We ran r2SCAN+D4 on HfTa2Te6 (P-31m) and found that its volume is 29 Å³ per atom.